crystal	space group	method	result
Lu2GeI2	R-3m	r2SCAN	formation energy -1.32 eV/atom
Mg2FeIr5B2	P4/mbm	r2SCAN	modulus of rigidity 122 GPa; Young's modulus 313 GPa